Computed values

Q: What does HSE06 ΔSCF on r2SCAN+rVV10 geometries give for a surface Zn atom (bonded to 3 O, and to F of the adsorbate; level with the adsorbate-free surface's top heavy atom; Zn-O 1.93 to 2.08 Å, Zn-adsorbate F 1.94 Å) beside reacted HF (split into F (on Zn) and H (on O)) on clean (10-10) surface of wurtzite ZnO (at a coverage of 0.75/nm²) (remark: its lab check passed, but had no case like this; other products may be lower)?
A: The E<sub>B</sub>(Zn 2p3/2) − E<sub>B</sub>(substrate Zn 2p3/2) is 0.84 eV.